Simulation summary

| crystal | space group | case | method | remark | result |
|---|---|---|---|---|---|
| Pb<sub>7</sub>S<sub>3</sub>Se<sub>4</sub> | No. 12 | iodine dopant on a sulfur site (site 2 of 2), site fraction 1/9 | r2SCAN | - | theoretical widest gap near the Fermi level 0.691 eV; theoretical gap between filled and empty levels 0.000 eV |
| Au5In2 | C2/c | (001) surface, 15.0 Å film | HISS | - | theoretical band gap 0.00 eV |
| BiSeBr | P3m1 | sheet, 4 layers | TPSS | - | hole mass (harmonic mean over directions) 1.214 m_e |
| Ta2Cr2O11 | R-3m | S substituting for O (site 3 of 3), 1 in 22 | PBEsol+DMFT | - | largest lasting moment of a d shell in the paramagnet 0.000 μB; largest instantaneous moment of a d shell 1.726 μB |
| HgC<sub>4</sub>N<sub>2</sub>H<sub>4</sub>Br<sub>2</sub>(100) slab | No. 12 | 6.0-Å-thick slab | MS2 | - | theoretical smallest direct gap 2.332 eV |
| HoTlS<sub>2</sub> | No. 166 | - | CHGNet 0.3.0 (machine-learned potential) | not the ground state | volume 26.5 Å³ per atom |
| Ti4ZnInN2 | P-6m2 | S substituting for N, 1 in 8 | HSE06 | - | substitution energy 2.21 eV |
| Zr3TiRh4 | P4/mmm | Na substituting for Zr (12-fold site), 1 in 12 | r2SCAN+SOC | doubtful: it includes the strain energy of another functional's geometry | substitution energy 1.28 eV |
| Hf<sub>2</sub>TiC<sub>2</sub>(001) slab | No. 12 | 11.7-Å-thick slab | r2SCAN | - | mean distance to the nearest neighbour 2.114 Å; distance between the film's outermost nuclei 10.40 Å; shortest distance between two atoms 1.931 Å |
| H<sub>3</sub>CuZnO<sub>3</sub>Cl | No. 11 | neutral hydrogen self-interstitial, 36-atom simulation cell | PBEsol+U | - | net spin moment of the cell 3 μB; largest spin moment on one atom 0.659 μB |
| FePTe(001) slab | No. 14 | 8.2-Å-thick slab | LDA | - | theoretical band gap 0.00 eV |
| ordered ZnSn<sub>0.5</sub>Si<sub>0.5</sub>As<sub>2</sub> | No. 82 | gallium dopant on a silicon site, site fraction 1/4 | PBEsol | - | theoretical widest gap near the Fermi level 0.385 eV; theoretical gap between filled and empty levels 0.000 eV |